* theta-Al2O3 (space group C2/m), Ga migration by the vacancy mechanism, path: the lowest for long-range travel along one line, on Al's site, paired with a vacancy of Al, charge -3: r2SCAN (remark: a rival form or path lies close; not checked against measurements) minimum eigenvalue of ΔPij = Pij(saddle) − ⟨Pij(ground state)⟩, averaged over orientations, P being the elastic dipole tensor (positive for expansion) -5.4 eV, ΔP2 (ΔP1 ≤ ΔP2 ≤ ΔP3), principal values of the saddle-point elastic dipole minus the orientation-averaged ground-state dipole, positive = expansive -4.0 eV, ΔP_max, largest principal elastic dipole of the transition state after subtracting the orientation-averaged ground-state dipole (positive for dilatation of the crystal) 6.5 eV
* rutile GeO2 (space group P42/mnm), N migration by the vacancy mechanism, path: the lowest for long-range travel, on O's site, paired with a vacancy of O, charge +1: PBEsol (remark: a rival form or path lies close; not checked against measurements) minimum eigenvalue of ΔPij = Pij(saddle) − ⟨Pij(ground state)⟩, averaged over orientations, P being the elastic dipole tensor (positive for expansion) -9.3 eV, ΔP2 (ΔP1 ≤ ΔP2 ≤ ΔP3), principal values of the saddle-point elastic dipole minus the orientation-averaged ground-state dipole, positive = expansive 3.3 eV, ΔP_max, largest principal elastic dipole of the transition state after subtracting the orientation-averaged ground-state dipole (positive for dilatation of the crystal) 8.9 eV
* beta-Si3N4 (space group P63/m), P migration by the vacancy mechanism, path: the lowest for long-range travel along one line, on N's site, paired with a vacancy of N, charge +1: PBEsol (remark: a rival form or path lies close; not checked against measurements) minimum eigenvalue of ΔPij = Pij(saddle) − ⟨Pij(ground state)⟩, averaged over orientations, P being the elastic dipole tensor (positive for expansion) -6.9 eV, ΔP2 (ΔP1 ≤ ΔP2 ≤ ΔP3), principal values of the saddle-point elastic dipole minus the orientation-averaged ground-state dipole, positive = expansive 3.4 eV, ΔP_max, largest principal elastic dipole of the transition state after subtracting the orientation-averaged ground-state dipole (positive for dilatation of the crystal) 11.8 eV
* Cu, Pd–vacancy pair moving on the Cu sublattice, path: the lowest for long-range travel: PBEsol (remark: a rival form or path lies close; this method missed its lab check) minimum eigenvalue of ΔPij = Pij(saddle) − ⟨Pij(ground state)⟩, averaged over orientations, P being the elastic dipole tensor (positive for expansion) -3.5 eV, ΔP2 (ΔP1 ≤ ΔP2 ≤ ΔP3), principal values of the saddle-point elastic dipole minus the orientation-averaged ground-state dipole, positive = expansive 0.7 eV, ΔP_max, largest principal elastic dipole of the transition state after subtracting the orientation-averaged ground-state dipole (positive for dilatation of the crystal) 5.6 eV
* Ru, Ga–vacancy pair moving on the Ru sublattice, path: the lowest for long-range travel: r2SCAN (remark: a rival form or path lies close; the same calculation in PBEsol missed its lab check) minimum eigenvalue of ΔPij = Pij(saddle) − ⟨Pij(ground state)⟩, averaged over orientations, P being the elastic dipole tensor (positive for expansion) -0.9 eV, ΔP2 (ΔP1 ≤ ΔP2 ≤ ΔP3), principal values of the saddle-point elastic dipole minus the orientation-averaged ground-state dipole, positive = expansive 3.8 eV, ΔP_max, largest principal elastic dipole of the transition state after subtracting the orientation-averaged ground-state dipole (positive for dilatation of the crystal) 10.4 eV
* Rh, Re–vacancy pair moving on the Rh sublattice, path: the lowest for long-range travel: PBEsol (remark: a rival form or path lies close; this method missed its lab check) minimum eigenvalue of ΔPij = Pij(saddle) − ⟨Pij(ground state)⟩, averaged over orientations, P being the elastic dipole tensor (positive for expansion) -0.9 eV, ΔP2 (ΔP1 ≤ ΔP2 ≤ ΔP3), principal values of the saddle-point elastic dipole minus the orientation-averaged ground-state dipole, positive = expansive 2.1 eV, ΔP_max, largest principal elastic dipole of the transition state after subtracting the orientation-averaged ground-state dipole (positive for dilatation of the crystal) 12.8 eV
* monoclinic ordered Hf₀.₅Zr₀.₅O₂ (space group Pc), Cᵢ migration, an ordered alloy, path: the lowest for long-range travel along one line, charge -2: r2SCAN (remark: a rival form or path lies close; not checked against measurements) minimum eigenvalue of ΔPij = Pij(saddle) − ⟨Pij(ground state)⟩, averaged over orientations, P being the elastic dipole tensor (positive for expansion) -12.5 eV, ΔP2 (ΔP1 ≤ ΔP2 ≤ ΔP3), principal values of the saddle-point elastic dipole minus the orientation-averaged ground-state dipole, positive = expansive -5.0 eV, ΔP_max, largest principal elastic dipole of the transition state after subtracting the orientation-averaged ground-state dipole (positive for dilatation of the crystal) 7.1 eV
* wurtzite ZnO (space group P63mc), F migration by the interstitial mechanism, path: the lowest for long-range travel within one plane, charge -1: r2SCAN (remark: a rival form or path lies close; not checked against measurements) minimum eigenvalue of ΔPij = Pij(saddle) − ⟨Pij(ground state)⟩, averaged over orientations, P being the elastic dipole tensor (positive for expansion) -0.6 eV, ΔP2 (ΔP1 ≤ ΔP2 ≤ ΔP3), principal values of the saddle-point elastic dipole minus the orientation-averaged ground-state dipole, positive = expansive 0.5 eV, ΔP_max, largest principal elastic dipole of the transition state after subtracting the orientation-averaged ground-state dipole (positive for dilatation of the crystal) 4.1 eV
* Ag, Co–vacancy pair moving on the Ag sublattice, path: the lowest for long-range travel: PBEsol (remark: a rival form or path lies close; this method missed its lab check) minimum eigenvalue of ΔPij = Pij(saddle) − ⟨Pij(ground state)⟩, averaged over orientations, P being the elastic dipole tensor (positive for expansion) 0.2 eV, ΔP2 (ΔP1 ≤ ΔP2 ≤ ΔP3), principal values of the saddle-point elastic dipole minus the orientation-averaged ground-state dipole, positive = expansive 1.6 eV, ΔP_max, largest principal elastic dipole of the transition state after subtracting the orientation-averaged ground-state dipole (positive for dilatation of the crystal) 6.3 eV
* Si, Wᵢ migration, path: the lowest for long-range travel, charge 0: HSE06 (remark: a change of spin could lower the barrier; the same calculation in r2SCAN missed its lab check) minimum eigenvalue of ΔPij = Pij(saddle) − ⟨Pij(ground state)⟩, averaged over orientations, P being the elastic dipole tensor (positive for expansion) 5.7 eV, ΔP2 (ΔP1 ≤ ΔP2 ≤ ΔP3), principal values of the saddle-point elastic dipole minus the orientation-averaged ground-state dipole, positive = expansive 10.6 eV, ΔP_max, largest principal elastic dipole of the transition state after subtracting the orientation-averaged ground-state dipole (positive for dilatation of the crystal) 13.2 eV
* MnP-type NiSi, Al–vacancy pair moving on the Ni sublattice, path: the lowest for long-range travel along one line: r2SCAN (remark: a rival form or path lies close; not checked against measurements) minimum eigenvalue of ΔPij = Pij(saddle) − ⟨Pij(ground state)⟩, averaged over orientations, P being the elastic dipole tensor (positive for expansion) -0.3 eV, ΔP2 (ΔP1 ≤ ΔP2 ≤ ΔP3), principal values of the saddle-point elastic dipole minus the orientation-averaged ground-state dipole, positive = expansive 7.7 eV, ΔP_max, largest principal elastic dipole of the transition state after subtracting the orientation-averaged ground-state dipole (positive for dilatation of the crystal) 16.3 eV
* hexagonal La₂O₃ (space group P-3m1), Mg–vacancy pair moving on the La sublattice, path: the lowest for long-range travel within one plane, charge -4: DD-r²SCAN (remark: the pair may not be bound; a rival form or path lies close; not checked against measurements) minimum eigenvalue of ΔPij = Pij(saddle) − ⟨Pij(ground state)⟩, averaged over orientations, P being the elastic dipole tensor (positive for expansion) -6.8 eV, ΔP2 (ΔP1 ≤ ΔP2 ≤ ΔP3), principal values of the saddle-point elastic dipole minus the orientation-averaged ground-state dipole, positive = expansive -1.3 eV, ΔP_max, largest principal elastic dipole of the transition state after subtracting the orientation-averaged ground-state dipole (positive for dilatation of the crystal) 11.0 eV